First-principles data

When a pair made of a substitutional Mn impurity at the Ga site and a substitutional Ca impurity at the Ga site in wurtzite GaN (space group P6$_{3}$mc, No. 186) (charge -1, spin 2, about Cs symmetry, nucleus: Ca with 4 N at 2.22 to 2.26 Å, part of the defect, 3.15 Å from the atom with the most spin) is calculated with r2SCAN on HSE06 geometries (remark: the isotropic part lacks core polarization), the isotropic hyperfine coupling constant a$_{iso}$ of ⁴³Ca is -0.04 MHz and the anisotropic ⁴³Ca hyperfine constant b (A∥ = a + 2b) is -0.15 MHz.